Computed values

Co (P63/mmc), under a constant hydrostatic pressure of 4 GPa, in tension along [2-1-10], other stresses relaxed, stress and strain counted from the hydrostatic state by DFT-PBEsol → transverse strain ε_[0001] under an applied tensile strain of 1% -0.2 %, transverse strain ε_[0001] under an applied tensile strain of 2.5% -0.4 %, transverse strain ε_[0001] under an applied tensile strain of 5% -0.8 %, transverse strain ε_[0001] under an applied tensile strain of 6.2% -1.1 %, transverse strain ε_[0001] under an applied tensile strain of 7.5% -1.3 %, transverse strain ε_[0001] under an applied tensile strain of 8.4% -1.6 %